Computed values

Formula & Space group & Case & Method & Remark & Result \\
\hline
Pd$_{5}$PbSi & #123 & (113) facet & r2SCAN & - & surface energy 1.41 J m⁻² \\
TiNb5C6 & C2/m & - & PBEsol & - & compression modulus 313 GPa \\
MgPt$_{2}$Ga$_{2}$ & #164 & - & r2SCAN & - & formation energy -0.74 eV atom⁻¹ \\
Hf$_{5}$CN$_{4}$ & #166 & point defect S$_{i}$ & r2SCAN & with one N atom pushed out of its site, with the framework broken & binding energy E$_{b}$ of one inserted S atom -4.99 eV \\
ordered MgSnAs$_{0.5}$P$_{1.5}$ & #5 & - & HSE06 & - & valence band complexity factor N$_{v}$*K* from HSE06 1.1; smallest eigenvalue of the HSE06 hole effective mass tensor 0.36 mₑ; HSE06-calculated hole mass m$_{h}$ along the highest-mass direction 1.01 mₑ; smallest HSE06-calculated vertical energy distance from the hole band to the next band near the VB edge 0.04 eV; assured p-type complexity factor at the HSE06 level 1.1; assured HSE06 hole DOS effective mass 0.60 mₑ \\
Ca$_{7}$TiRu$_{16}$O$_{48}$ & #157 & - & r2SCAN & - & compression modulus 107 GPa \\
ZnBe$_{3}$Se$_{4}$ & #121 & - & r2SCAN & - & average volume per atom 18.5 Å³ per atom \\
η-Hf$_{3}$N$_{2}$ & #166 & face: (0 1 5), rich: N & PBEsol & - & surface formation energy of the most stable termination of the (015) facet at the upper limit of the nitrogen chemical potential 1.82 J m⁻²; work function Φ of the lowest-energy (015) surface termination at the N-rich limit 3.36 eV \\
YNiGa & #62 & (010) facet & RPA, on RPBE's structures & - & CO adsorption energy E$_{ads}$ calculated within the random-phase approximation (RPA) -1.74 eV \\
bismuth triazide (Bi(N$_{3}$)$_{3}$) & #2 & (010) facet & band alignment (HSE06, as a correction to r²SCAN+rVV10) & - & lower of the electron and hole barrier heights from silicon calculated with HSE06 -0.15 eV; hole barrier height from Si (HSE06, most stable facet) 2.01 eV; HSE06 conduction-band discontinuity ΔE$_{C}$ at the lowest-energy face with respect to silicon -0.15 eV \\
RbAgZrS3 & Cmc21 & - & r2SCAN & - & formation energy -1.35 eV atom⁻¹ \\
K2Ga4O7 & P-31m & - & r2SCAN & - & compression modulus 142 GPa \\
TiWO$_{4}$ & #10 & neutral point defect V$_{Ti}$ & r²SCAN+U & - & change in total supercell magnetisation on introducing a vacancy 0.00 Bohr magnetons \\
ScHf$_{6}$N & #15 & - & r2SCAN & - & formation energy -0.52 eV atom⁻¹ \\
zirconium magnesium molybdate (MgZrMo$_{3}$O$_{12}$) & #33 & - & r2SCAN & - & ρ$_{calc}$ 3.25 g/cc; decomposition energy (negative if stable) -6 meV/atom; energy of cohesion 5.96 eV atom⁻¹ \\
Pd$_{8}$Bi & #139 & - & r2SCAN & - & formation energy -0.13 eV atom⁻¹ \\